Within r2SCAN meta-GGA, Li<sub>3</sub>TiCl<sub>6</sub> (No. 129) is found to have a ρ<sub>calc</sub> of 2.32 g/cm³ and a cohesive energy (E<sub>coh</sub>) of 3.67 eV/atom.
Within r2SCAN meta-GGA, LiCa<sub>7</sub> (No. 229) is found to have a ρ<sub>calc</sub> of 1.45 g/cm³, a cohesive energy (E<sub>coh</sub>) of 1.97 eV/atom and a DOS at E<sub>F</sub> of 1.348 per eV per atom.
Ni3GeAs5 (Pmn21) was studied in r2SCAN meta-GGA, where its ρ<sub>calc</sub> equals 7.12 g/cm³, its energy relative to the most stable decomposition products equals 13 meV/atom, its cohesive energy (E<sub>coh</sub>) equals 3.83 eV/atom and its DOS at E<sub>F</sub> equals 0.26 per eV per atom.
Cs<sub>2</sub>Pb<sub>2</sub>S<sub>3</sub> (No. 5) was studied in r2SCAN meta-GGA, where its ρ<sub>calc</sub> equals 4.52 g/cm³ and its cohesive energy (E<sub>coh</sub>) equals 3.18 eV/atom.
Within r2SCAN meta-GGA, LiHg (No. 227) is found to have a ρ<sub>calc</sub> of 9.31 g/cm³, an energy relative to the most stable decomposition products of 46 meV/atom, a cohesive energy (E<sub>coh</sub>) of 1.35 eV/atom and a DOS at E<sub>F</sub> of 0.30 per eV per atom.
Cs<sub>2</sub>NaCrI<sub>6</sub> (No. 164) was studied in r2SCAN meta-GGA, where its ρ<sub>calc</sub> equals 4.20 g/cm³, its energy relative to the most stable decomposition products equals 10 meV/atom and its cohesive energy (E<sub>coh</sub>) equals 2.63 eV/atom.
Within r2SCAN+rVV10, PNS (No. 9) is found to have a ρ<sub>calc</sub> of 2.57 g/cm³, an energy relative to the most stable decomposition products of 94 meV/atom and a cohesive energy (E<sub>coh</sub>) of 4.06 eV/atom.
LiSrAs (No. 187) was studied in r2SCAN+rVV10, where its ρ<sub>calc</sub> equals 3.93 g/cm³ and its cohesive energy (E<sub>coh</sub>) equals 3.33 eV/atom.
Within r2SCAN meta-GGA, Cs4CrAgAs2 (Imm2) is found to have a ρ<sub>calc</sub> of 4.68 g/cm³, an energy relative to the most stable decomposition products of 55 meV/atom and a cohesive energy (E<sub>coh</sub>) of 2.23 eV/atom.
Within r2SCAN+rVV10, Ca<sub>7</sub>N (No. 164) is found to have a ρ<sub>calc</sub> of 1.77 g/cm³, a cohesive energy (E<sub>coh</sub>) of 2.85 eV/atom and a DOS at E<sub>F</sub> of 0.74 per eV per atom.
Within r2SCAN+rVV10, Ni<sub>3</sub>Si<sub>2</sub>Te<sub>4</sub> (No. 166) is found to have a ρ<sub>calc</sub> of 7.02 g/cm³, an energy relative to the most stable decomposition products of 27 meV/atom, a cohesive energy (E<sub>coh</sub>) of 4.09 eV/atom and a DOS at E<sub>F</sub> of 0.44 per eV per atom.
In experiments on FeCl3 (R-3), the cohesive energy is 1180.8 kJ/mol (298.15 K, atomisation enthalpy at 298 K). In experiments on FeCl3 (molysite, R-3), the density is 2.9 g/cm³ (measured specific gravity). Within r2SCAN+rVV10, FeCl3 (C2/c) is found to have a ρ<sub>calc</sub> of 2.72 g/cm³, an energy relative to the most stable decomposition products of 41 meV/atom and a cohesive energy (E<sub>coh</sub>) of 3.33 eV/atom.
ScIrS<sub>3</sub> (No. 148) was studied in r2SCAN meta-GGA, where its ρ<sub>calc</sub> equals 5.96 g/cm³ and its cohesive energy (E<sub>coh</sub>) equals 5.25 eV/atom.
VCr (No. 65) (treated as non-magnetic) was studied in r2SCAN meta-GGA, where its ρ<sub>calc</sub> equals 7.03 g/cm³, its cohesive energy (E<sub>coh</sub>) equals 4.00 eV/atom and its DOS at E<sub>F</sub> equals 0.92 per eV per atom.
RbK2Mg2F7 (I4/mmm) was studied in r2SCAN meta-GGA, where its ρ<sub>calc</sub> equals 3.36 g/cm³, its energy relative to the most stable decomposition products equals 8 meV/atom and its cohesive energy (E<sub>coh</sub>) equals 4.46 eV/atom.
Experiment gives SrCdSiS4 (orthorhombic) a density of 3.559 g/cm³ (single crystal, calculated from X-ray cell). Within r2SCAN+rVV10, SrCdSiS<sub>4</sub> (No. 40) is found to have a ρ<sub>calc</sub> of 3.57 g/cm³ and a cohesive energy (E<sub>coh</sub>) of 4.25 eV/atom.